Simulation summary

With r2SCAN+rVV10, we obtain for the band of the O-H stretch of hydrogen-bonded OH bonded to Si (2 modes per cell) at the reacting site before the step Hf-O-H* + SiCl4 → Hf-O-SiCl3* + HCl (earlier: HfCl4 binds at O-H and loses Cl as HCl, then H2O replaces the grafted group's Cl with OH, releasing HCl (three times)) on (101)-oriented alpha-cristobalite SiO<sub>2</sub> with 4.9 Q3 Si-OH surface sites per nm² (1.6 nm² cell) (remark: such values missed their lab check in r2SCAN+rVV10) a harmonic wavenumber (intensity-weighted mean) of 3338 cm-1 and a harmonic wavenumber with D in place of H of 2438 cm-1.
With r2SCAN+rVV10, we obtain for a gain peak (mostly the umbrella of CH3 bonded to Ge) in the infrared difference spectrum (after less before, reacting groups only, field normal to the surface, 20 cm-1 line width) of the step SiH3CH3(g) → SiH3* + CH3* (at the two atoms of one dimer (bare Ge and bare Ge)) on (001) face of silicon (2×1 structure, rest of the surface covered with H) (2.4 nm² cell) (remark: the product may have lower forms) a harmonic wavenumber of 1229 cm-1.